- tetragonal CaN4Si2Zn in I-4: HSE06 hybrid DFT (remark: doubtful) hole eff. mass (directional harmonic avg.) 3.109 m_0
- hexagonal P2PdW in P6_3/mmc: vdW-DF3-opt2 (remark: doubtful: it includes the strain energy of another functional's geometry) E_f -0.4 eV atom⁻¹
- orthorhombic CoCu2Ni3 in Pmn2_1, (100) surface plane, 6.2 Å thick: r2SCAN meta-GGA work function Φ 4.5 eV
- tetragonal B2Rh5Sc2Zn in P4/mbm, neutral Rh-on-Zn antisite, 40-atom cell, chemical potentials of the pure elements: DFT (PBEsol) defect formation energy 2.0 eV